Simulation summary

Compound & Symmetry & Case & Functional & Remark & Electron affinity χ [eV] \\
\hline
3R-MoSe2 & - & 2D form, 1-layer-thick film & LDA & - & 4.0 \\
BaTe3 & P-421m & (100) surface, 4.0 Å film & HSE06 & - & 3.5 \\
α-cristobalite GeO2 (001) & P41212 & t_film = 7.2 Å & r2SCAN & - & 5.6 \\
WMo2S6 & - & neutral molybdenum-on-tungsten antisite in a sheet, 36-atom supercell & LDA & - & 4.4 \\
Ca4PAsI2 (010) & C2/m & t_film = 10.9 Å & LDA & - & 2.4 \\
Bi3SbSe3Te3 & Pm & sheet, 1 layer & PBE+D3 & doubtful & 4.8 \\
CdPbSSe (11-20) & R3m & t_film = 6.1 Å & HSE06@PBE & - & 2.9 \\
vacancy-ordered double perovskite Rb2TiCl6 (111) & - & t_film = 11.8 Å & LDA & - & 4.8 \\